Q: What does DFT-r2SCAN give for the orthorhombic LaPdGa(001) surface [Pnma] (La termination above Pd)?
A: The specific surface energy is 1.3 J/m².